DFT results

reaction Ir(acac)3(g) + 3/2 SiH4(g) → Ir(s) + 3/2 SiH3OC(CH3)(CHC(CH3)(O))(g) + 3/2 Hacac(g), Hacac: acetylacetone (enol), acac: acetylacetonate | ωB97M-V with measured sublimation enthalpies (remark: this method missed its lab check) | ΔHr at 298 K: -1.50 eV
single substitutional Al impurity in the surface plane of Rh(110) | BEEF-vdW on rescaled rev-vdW-DF2 geometries (remark: the same calculation in rev-vdW-DF2 missed its lab check on pure metals; reference state: run without spin, though it may be magnetic) | segregation energy relative to the equivalent site 5.2 Å below the surface (negative if this site is favored): -0.22 eV
one Kr atom on free-standing graphene with a six-atom hole (one ring) whose 6 rim atoms each carry one H, activated complex for permeation | r2SCAN+rVV10 | distance from the centre plane of the sheet: 0.01 Å | in-plane offset d∥ relative to the defect center: 0.00 Å | atoms-in-molecules (Bader) charge of the krypton atom: 0.03 e | d_min(guest Kr–sheet H): 2.19 Å | average in-plane displacement of the opening's nearest atoms away from the guest: 0.12 Å | maximum displacement d_max of any atom in the sheet: 1.32 Å
the reaction CH3N(C)CH3* → N(CH3)2* + C* on Al/Rh-terminated RhAl(110) | r2SCAN+rVV10//rev-vdW-DF2 (remark: the same calculation in rev-vdW-DF2 missed its lab check) | energy barrier for the surface reaction from the adsorbed initial state: 1.97 eV
HCHO adsorbed on Si-terminated Mo5Si3(110) | optB88-vdW//rev-vdW-DF2 (remark: the same calculation in rev-vdW-DF2 missed its lab check) | adsorption energy (negative values indicate binding): -1.93 eV | reaction energy to form it from the gases CH4, H2O and H2: 0.34 eV
adsorbate-free cubic-phase TaN(100) with structural distortion, O atom (bonded to C, and to Ta of the surface) of intact adsorbed acetic acid, areal coverage of 0.65 per square nanometer | PBEsol ΔSCF on r2SCAN+rVV10 geometries (remark: not checked against measurements; the thin slab distorts; the surface is metastable, as it has a lower form; the slab is probably too thin, so it may be 0.4 eV off; at best metastable, as a reacted form is lower) | O 1s binding energy shift relative to O bonded to C in gas-phase AcOH (work function of the adsorbate-free surface added): -2.92 eV
titanium trialuminide (I4/mmm) | r²SCAN | bulk modulus B (uniform strain, no internal relaxation): 115 GPa
amorphous InGaZnO_x (In/Ga/Zn molar ratio 3/1/1), In atom (bonded to 5 O; 3.89 Å from the defect) at an O vacancy (charge 0; the missing O was bonded to 2 In and 1 Ga; nearest metals Ga at 1.6 Å, In at 1.9 Å, In at 2.6 Å, In at 3.5 Å and In at 3.7 Å) | HSE06 on r2SCAN geometries (remark: such values missed their lab check, which had only other elements; a learned potential made the glass; it may ionize in a larger cell) | ¹¹⁵In nuclear quadrupole coupling constant (C_Q): 142 MHz
(0001)-oriented α-Al2O3 with its surface hydroxylated to 15.3 bridging OH per nm², Cl atom (bonded to Si; accepting 2 H bonds from O; one of 2 alike) of intact adsorbed SiH2Cl2, areal coverage of 0.73 per square nanometer | PBEsol ΔSCF on r2SCAN+rVV10 geometries (remark: its lab check passed, but had no case like this; a bond of the surface opens) | binding energy Eb of the chlorine 2p3/2 level with respect to the vacuum level of the surface without adsorbates (calibrated to one measured line): 202.88 eV
model native oxide of Mo: a-MoO3, 4.1 OH nm⁻², bis(tert-butylimido)bis(dimethylamido)molybdenum adsorbed, 1.46 nm² slab cell, gas phase at 10 Pa | transition-state theory on r2SCAN+rVV10 (remark: not checked against measurements; an electron probably moves on adsorption; one patch of a glass that a learned potential made; the adsorbed molecule is an ion) | log10 θ_mol,eq (fractional, non-reactive) at 250 °C: -1.1
NiCl2(10-14) with one added NiCl2 unit, reaction Ni* + 2 Cl* + pyridine(g) → NiCl2(py)(g) (py = pyridine) at the added Ni atom (originally bonded to 4 Cl), 1.44 nm^2 surface supercell | r2SCAN+rVV10 (remark: not checked against measurements) | energy of the overall reaction per atom removed: 0.00 eV
O at the Σ5 (210)[001] symmetric tilt boundary in body-centred cubic Mo, interstitial occupancy, solute areal density of 1.13×10¹⁴ cm⁻² | LAK + Landauer transport (remark: the same calculation in r2SCAN missed its lab check on pure metals' clean boundaries; may not be converged) | solute contribution to the specific grain boundary resistance: -0.017 fΩ m² | specific resistance (resistance × area): 0.974 fΩ m² | mean reflection coefficient for electrons: 53.2 % | G/A (Landauer): 0.5459 ×10¹⁵ S/m²
clean Ag(111) single-crystal surface, ordered monolayer of the carboxylic acid C9H18O2 (R-COOH → RCOO* + ½ H2, R = octyl), molecular coverage 5.56 nm⁻², 2 per periodic cell | r2SCAN+rVV10 on rev-vdW-DF2 geometries (remark: not checked against measurements) | grafting energy per molecule from the vapour onto the ungrafted surface (favourable when negative): -1.12 eV | bare-surface work function Φ0: 4.53 eV
the gas-phase dissociative ionization e⁻ + LaBr3 → LaBr2 + Br⁺ + 2 e⁻ | PBE0-D3(BJ)//ωB97X-D3(BJ) (remark: not checked against measurements) | thermochemical threshold Eth(0 K): 16.38 eV
silanol-terminated SiO2(101) in the α-cristobalite structure, αOH = 4.9 OH/nm² (single silanols only), reaction O-H* + SiMe3(NEt2) → O-SiMe2(NEt2)* + CH4 (first ligand exchange), periodic surface cell, 1.63 nm² | transition-state theory on ωB97M-V//r2SCAN+rVV10 with a CCSD(T) cluster correction (remark: r2SCAN+rVV10 missed its lab check on barriers) | log10 of the surface reaction rate constant in s⁻¹, starting from the adsorbed state, at 100 °C: -14.4 | log10 of the surface reaction rate constant in s⁻¹, starting from the adsorbed state, at 200 °C: -8.6 | log10 of the surface reaction rate constant in s⁻¹, starting from the adsorbed state, at 300 °C: -4.8 | log10 of the surface reaction rate constant in s⁻¹, starting from the adsorbed state, at 400 °C: -2.1
amorphous In-Ga-Zn oxide (In:Ga:Zn = 2:1:1), In atom (with a share of the trapped electrons; neighbours O at 2.14, 2.21, 2.25 and 2.40 Å; nearest metal Ga at 2.89 Å; 1.68 Å from the defect) at an O vacancy (charge 0; the missing O was bonded to 2 In and 1 Ga; nearest metals Ga at 1.6 Å, In at 1.7 Å, In at 2.2 Å, Zn at 3.8 Å and In at 3.9 Å) | r²SCAN (remark: such values missed their lab check, which had only other elements; a learned potential made the glass) | ¹¹⁵In nuclear quadrupole coupling constant (C_Q): -291 MHz | η (EFG): 0.07